Within DFT-r2SCAN, LiCaGe in Pnma is found to have a Ca quadrupolar coupling constant CQ (absolute value) of 0.763 MHz, a Ca NQR frequency ν_NQR (highest line) of 0.160 MHz, a principal EFG component Vzz at the Ge site of 10.2 ×10²¹ V/m², an EFG asymmetry (Ge) of 0.17, a Ge quadrupolar coupling constant CQ (absolute value) of 48.3 MHz and a Ge NQR frequency ν_NQR (highest line) of 8.03 MHz.

Within DFT-r2SCAN, Y3Cu2B2N3 in I4/mmm is found to have a volume of 12.4 Å³/atom.